First-principles data

Formula & Space group & Theory & Result \\
\hline
MgSeO3 & Pnma & r²SCAN & average atomic basin volume of magnesium from Bader analysis 4.8 Å3; average atomic basin volume of selenium from Bader analysis 14.6 Å3; average atomic basin volume of oxygen from Bader analysis 16.1 Å3 \\
Pt2Rh3V4 & C2/m, monoclinic & r²SCAN & average atomic basin volume of vanadium from Bader analysis 9.7 Å3; average atomic basin volume of rhodium from Bader analysis 16.2 Å3; average atomic basin volume of platinum from Bader analysis 18.8 Å3 \\
orthorhombic SnCaO3 & - & r²SCAN & average atomic basin volume of calcium from Bader analysis 11.5 Å3; average atomic basin volume of tin from Bader analysis 9.7 Å3; average atomic basin volume of oxygen from Bader analysis 13.5 Å3 \\
Rh2MgY3 & P4/mmm, tetragonal & r²SCAN & average atomic basin volume of yttrium from Bader analysis 17.0 Å3; average atomic basin volume of magnesium from Bader analysis 27.1 Å3; average atomic basin volume of rhodium from Bader analysis 28.8 Å3 \\
Cr2AgS4 & C2/m, monoclinic & r²SCAN & average atomic basin volume of silver from Bader analysis 17.6 Å3; average atomic basin volume of chromium from Bader analysis 9.4 Å3; average atomic basin volume of sulfur from Bader analysis 23.1 Å3 \\
IrGa2 & Pnma & r²SCAN & average atomic basin volume of iridium from Bader analysis 20.4 Å3; average atomic basin volume of gallium from Bader analysis 12.3 Å3 \\
NiNbSrAs2 & I-4m2, tetragonal & r²SCAN & average atomic basin volume of strontium from Bader analysis 19.6 Å3; average atomic basin volume of niobium from Bader analysis 15.6 Å3; average atomic basin volume of nickel from Bader analysis 15.0 Å3; average atomic basin volume of arsenic from Bader analysis 27.0 Å3 \\
TmPb2SbO6 & C2/c, monoclinic & r²SCAN & average atomic basin volume of lead from Bader analysis 20.7 Å3; average atomic basin volume of thulium from Bader analysis 11.9 Å3; average atomic basin volume of antimony from Bader analysis 8.8 Å3; average atomic basin volume of oxygen from Bader analysis 13.2 Å3 \\